First-principles data

Compound; Space group; Method; Result
NbB3; #15; r2SCAN; "absorption of a small sphere in water (400 to 700 nm) 16 μm²/μm³; absorption of a small sphere in water (700 to 1350 nm) 4.6 μm²/μm³"
C7H6ClNO; #14; r2SCAN+rVV10; "electron density of states mass 12 m_e; effective density of conduction states at 300 K 1e+21 per cm³; distance to the next conduction band 0.00 eV; hole mass 7.4 m_e; hole density of states mass 7.0 m_e; effective density of valence states at 300 K 4.6e+20 per cm³"
RuAg2F8; #12; r2SCAN; volume 15.0 Å³ per atom
Fe4WMg; #216; r2SCAN; bulk modulus 153 GPa
UO2I; #63; r2SCAN+rVV10; volume 22.9 Å³ per atom
AlBiBa2S5; #36; r2SCAN+rVV10; distance to the next valence band 0.00 eV
Cs2NaCmI6; #225; r2SCAN+rVV10; "effective density of valence states at 300 K 3.1e+20 per cm³; distance to the next valence band of its spin 0.00 eV; distance to the valence top of the other spin 0.00 eV"
HfPd9Zn2; P4/mmm; r2SCAN; states at the Fermi level 0.83 per eV per atom
Y6As3PSe2; #12; r2SCAN; states at the Fermi level 0.27 per eV per atom
SnGaSr2; #38; r2SCAN; states at Fermi level with spin-orbit coupling 0.33 per eV per atom
CaOs4Si2; Cmmm; r2SCAN; "mean Bader basin volume (Ca) 12.4 Å³; mean Bader basin volume (Os) 17.0 Å³; mean Bader basin volume (Si) 15.3 Å³"
Al4CuBa2Si3; #115; r2SCAN; "interband ε2 (3 eV) 16; interband ε2 (5 eV) 7.3"